DFT results

Q: What does PET-OMat-S (machine-learned potential) give for GaLa3Mg2 (Cmmm)?
A: The polycrystalline shear modulus in the Voigt-Reuss-Hill approximation is 18.89 GPa, the isotropic Young's modulus in the Voigt–Reuss–Hill (VRH) scheme is 48.49 GPa, the Poisson's ratio (Voigt–Reuss–Hill average) is 0.284, the longitudinal sound velocity vl (polycrystalline) is 3.533 km/s, the vt (polycrystal) is 1.941 km/s and the Debye temperature from elastic constants is 208.4 K.

Task: estimate the HISS result for Ni3In2Sn (P6/mmm).
Answer: average DOS within approximately ±0.2 eV of the Fermi level 0.352 states/eV per atom